| Crystal | Case | Method | Remark | Result |
|---|---|---|---|---|
| initially bare monoclinic HfO2(-111), then modified (added HCl: 10.7 per nm²) | recoil ejection of HCl from the surface, kick along the outward normal to the group HCl as a whole, which has no covalent bonds to the surface and whose Cl lies 2.95 Å below the highest atom, 1.31 nm² cell at 0 K | r2SCAN+rVV10 on r2SCAN geometries | not checked against measurements | unrelaxed binding energy of HCl (cost of removal as a neutral unit, all atoms fixed) 0.57 eV |
| AlN(10-10), with one NH2 on each top Al and one H on each top N | recoil ejection of Al(NH2) from the surface, kick along the outward normal to the group Al(NH2) as a whole, which has 3 Al-N bonds to the surface and whose Al lies 2.49 Å below the highest atom, 0.93 nm² cell at 0 K | RPBE on r2SCAN geometries | not checked against measurements | unrelaxed binding energy of Al(NH2) (cost of removal as a neutral unit, all atoms fixed) 8.10 eV |
| initially bare Mo(100), then modified (added F: 7.6 per nm²) | recoil ejection of F from the surface, kick along the outward normal to the F atom, which has 2 F-Mo bonds to the surface and lies 0.01 Å below the highest atom, 0.79 nm² cell at 0 K | RPBE on r2SCAN geometries | the same calculation in r2SCAN missed its lab check on differences between elements' cohesive energies | energy to remove a neutral F atom to infinity without relaxation 5.17 eV |
| H-covered Si(110) (one H on each first-layer Si) after incorporating 0.8 HCl units per nm² of surface | recoil ejection of SiCl from the surface, kick along the outward normal to the group SiCl as a whole, which has 3 Si-Si bonds to the surface and whose Si lies 2.59 Å below the highest atom, 1.25 nm² cell at 0 K | r2SCAN+rVV10 on r2SCAN geometries | the same calculation in r2SCAN missed its lab check on differences between elements' cohesive energies | unrelaxed binding energy of SiCl (cost of removal as a neutral unit, all atoms fixed) 6.90 eV |